DFT results

According to r2SCAN, La2 O2 Se1 (space group P-3m1, no. 164) (at 300 K) has a κ_ph ∥ a of 11 W/(m·K), a phonon thermal conductivity along b of 11 W/(m·K) and a lattice thermal conductivity κ_l in the c direction of 8.5 W/(m·K).